Computed values

At the PBEsol level, WAg (space group #65) (7.5 GPa) shows a N(E) within ~0.2 eV of E_F of 0.624 states/eV per atom and a Fermi velocity averaged over the Fermi surface of 5.829 10⁵ m/s. According to PBE, Ti3Te4 (space group #12) (-0.5% biaxial strain parallel to (001)) has a N(E) within ~0.2 eV of E_F of 0.902 states/eV per atom, a ΔE vs. the undeformed cell of 0.460 meV/atom and an average of the two in-plane principal stresses (tension taken as positive) of -0.603 GPa. At the LDA level, WSiC2 (space group #31) ((010) plane strained biaxially by +2.25%, remaining dimensions unchanged) shows a N(E) within ~0.2 eV of E_F of 0.454 states/eV per atom. According to LDA, PdMoTe4 (space group #164) (0.5 GPa) has a N(E) within ~0.2 eV of E_F of 0.631 states/eV per atom. At the r2SCAN+rVV10 level, Cr3Mn3Zn2C2 (space group P-4m2) shows a N(E) within ~0.2 eV of E_F of 0.488 states/eV per atom, a spin polarization near E_F of 16.05 % and a maximum spin magnetic moment on a single atom of 2.708 Bohr magnetons. At the PBEsol level, BaCd2S3 (space group #65) (2 GPa) shows a N(E) within ~0.2 eV of E_F of 0.122 states/eV per atom. According to PBE, Li2NCl (space group #187) has a N(E) within ~0.2 eV of E_F of 0.155 states/eV per atom. According to revPBE, Y2FeCo3B4 (space group #21) (+2.4% axial strain in the [001] direction) has a N(E) within ~0.2 eV of E_F of 0.397 states/eV per atom.